Q: What does r²SCAN+rVV10 give for the ligand transfer O* + CCl4 → O-CCl3* + Cl*, which hands Cl to a top Zr atom (originally bonded to 6 O) on pristine monoclinic ZrO2(-111) (1.33 nm² surface cell) (remark: the ligand ends on another atom)?
A: The Cl-Zr distance in the product between the atoms that were meant to bond is 3.21 Å and the length of the new C-O bond in the product is 1.27 Å.